First-principles data

monoclinic MgBi2O4 (C2/m) / HISS (remark: doubtful) / electron band mass: 0.60 m₀
tetragonal BaSrCl4 (P4/mmm) / PBEsol (remark: doubtful) / electron band mass: 0.52 m₀
monoclinic C14H8O2 (P21/c) / HSE06+D3 / electron band mass: 3.05 m₀
orthorhombic RbNa2P (Pmmn) / r2SCAN / electron band mass: 0.15 m₀
C4H10N2O4 (Pccn), +2% biaxial strain in the (010) plane, other dimensions held / HISS / electron band mass: 2.52 m₀
monoclinic C4H6N2S3 (P21/c) / r2SCAN+D4 / electron band mass: 2.99 m₀
monoclinic CsHgAlP2 (C2/m) / r2SCAN / electron band mass: 0.25 m₀
tetragonal BaBiSe2F (P4/nmm) / AM05 / electron band mass: 0.15 m₀